With DFT-r2SCAN, we obtain for Sc₂CSb [P6₃/mmc, hexagonal] an interband ε2 (3 eV) of 8.6 and an interband ε2 (5 eV) of 7.5. With DFT-r2SCAN, we obtain for Y₃RhPd₂Sn₃ [P6̄2m, hexagonal] an interband ε2 (3 eV) of 18 and an interband ε2 (5 eV) of 7.7. Calculations on ScGaGe [Cmmm, orthorhombic] with DFT-r2SCAN yield an interband ε2 (0.5 eV) of 72, an interband ε2 (0.75 eV) of 62, an interband ε2 (1 eV) of 51, an interband ε2 (1.25 eV) of 37, an interband ε2 (1.5 eV) of 27 and an interband ε2 (2 eV) of 22. With DFT-r2SCAN, we obtain for Tl3O4 [Fd-3m] an interband ε2 (0.5 eV) of 0.80, an interband ε2 (0.75 eV) of 0.13, an interband ε2 (1 eV) of 0.37, an interband ε2 (1.25 eV) of 3.9, an interband ε2 (1.5 eV) of 3.3 and an interband ε2 (2 eV) of 0.80. With DFT-r2SCAN, we obtain for Ca₃SiN [Pm3̄m, cubic] an interband ε2 (3 eV) of 4.8 and an interband ε2 (5 eV) of 5.4. With DFT-r2SCAN, we obtain for Sc₂RhAg [P4/mmm, tetragonal] an interband ε2 (0.5 eV) of 44, an interband ε2 (0.75 eV) of 33, an interband ε2 (1 eV) of 21, an interband ε2 (1.25 eV) of 14, an interband ε2 (1.5 eV) of 9.4 and an interband ε2 (2 eV) of 6.5. Calculations on UAs [R3̄m, rhombohedral] with DFT-r2SCAN yield an interband ε2 (0.5 eV) of 24, an interband ε2 (0.75 eV) of 18, an interband ε2 (1 eV) of 15, an interband ε2 (1.25 eV) of 11, an interband ε2 (1.5 eV) of 9.0 and an interband ε2 (2 eV) of 8.5. With DFT-r2SCAN, we obtain for Sr₂CaPt₂ [Immm, orthorhombic] an interband ε2 (0.5 eV) of 32, an interband ε2 (0.75 eV) of 24, an interband ε2 (1 eV) of 23, an interband ε2 (1.25 eV) of 20, an interband ε2 (1.5 eV) of 15 and an interband ε2 (2 eV) of 9.6. Calculations on PtZr₆Br₁₅ [Im3̄m, cubic] with r²SCAN+rVV10 yield an interband ε2 (3 eV) of 5.2 and an interband ε2 (5 eV) of 2.6. Calculations on ZrRhAs [Pnma, orthorhombic] with DFT-r2SCAN yield an interband ε2 (0.5 eV) of 31, an interband ε2 (0.75 eV) of 23, an interband ε2 (1 eV) of 24, an interband ε2 (1.25 eV) of 31, an interband ε2 (1.5 eV) of 32 and an interband ε2 (2 eV) of 23. With DFT-r2SCAN, we obtain for rocksalt ZrC an interband ε2 (3 eV) of 10 and an interband ε2 (5 eV) of 9.2. Calculations on TiNbCrIr [F4̄3m, cubic] with DFT-r2SCAN yield an interband ε2 (3 eV) of 22 and an interband ε2 (5 eV) of 16. With DFT-r2SCAN, we obtain for ScMgZn₂ [P6₃/mmc, hexagonal] an interband ε2 (3 eV) of 15 and an interband ε2 (5 eV) of 8.6. Calculations on SrAu₂InAl [P4/nmm, tetragonal] with DFT-r2SCAN yield an interband ε2 (0.5 eV) of 107, an interband ε2 (0.75 eV) of 48, an interband ε2 (1 eV) of 35, an interband ε2 (1.25 eV) of 25, an interband ε2 (1.5 eV) of 24 and an interband ε2 (2 eV) of 16. Calculations on Sc3Mg2Ru [P4/mmm] with DFT-r2SCAN yield an interband ε2 (0.5 eV) of 65, an interband ε2 (0.75 eV) of 56, an interband ε2 (1 eV) of 28, an interband ε2 (1.25 eV) of 21, an interband ε2 (1.5 eV) of 23 and an interband ε2 (2 eV) of 16. Calculations on Mg₂Pt₃Cu₂ [Cmmm, orthorhombic] with DFT-r2SCAN yield an interband ε2 (3 eV) of 11 and an interband ε2 (5 eV) of 5.5. With r²SCAN+rVV10, we obtain for KPd₂Bi₂ [C2/m, monoclinic] an interband ε2 (3 eV) of 6.9 and an interband ε2 (5 eV) of 7.3. Calculations on PdTe₂Se₄ [Cmmm, orthorhombic] with r²SCAN+rVV10 yield an interband ε2 (3 eV) of 7.9 and an interband ε2 (5 eV) of 2.0. With DFT-r2SCAN, we obtain for Ca₂Ir₄Ge₃As [P4̄m2, tetragonal] an interband ε2 (3 eV) of 9.2 and an interband ε2 (5 eV) of 6.0. With DFT-r2SCAN, we obtain for Sc₂TaAg [P4/mmm, tetragonal] an interband ε2 (3 eV) of 10 and an interband ε2 (5 eV) of 7.0. With DFT-r2SCAN, we obtain for SrRhPt₂Ga₄ [R3̄m, rhombohedral] an interband ε2 (0.5 eV) of 30, an interband ε2 (0.75 eV) of 28, an interband ε2 (1 eV) of 31, an interband ε2 (1.25 eV) of 24, an interband ε2 (1.5 eV) of 16 and an interband ε2 (2 eV) of 15. Calculations on Sc₂CuZn₂ [C2/m, monoclinic] with DFT-r2SCAN yield an interband ε2 (3 eV) of 9.0 and an interband ε2 (5 eV) of 8.1. With DFT-r2SCAN, we obtain for La₂Ru₃ [Fdd2, orthorhombic] an interband ε2 (0.5 eV) of 86, an interband ε2 (0.75 eV) of 46, an interband ε2 (1 eV) of 40, an interband ε2 (1.25 eV) of 38, an interband ε2 (1.5 eV) of 39 and an interband ε2 (2 eV) of 30. Calculations on CuPdSe₂ [Pmna, orthorhombic] with DFT-r2SCAN yield an interband ε2 (0.5 eV) of 9.8, an interband ε2 (0.75 eV) of 8.9, an interband ε2 (1 eV) of 6.6, an interband ε2 (1.25 eV) of 13, an interband ε2 (1.5 eV) of 15 and an interband ε2 (2 eV) of 12.